Q: What does LDA on r²SCAN+rVV10 geometries give for a free-standing (101) film of 5 cation layers cut from polar orthorhombic (Pca21) ZrO2 (polar axis c, bare) (remark: not checked against measurements; it may have no barrier to the lower form; only metastable)?
A: The vacuum level at the polarization's positive face minus that at its negative face is -1.29 eV.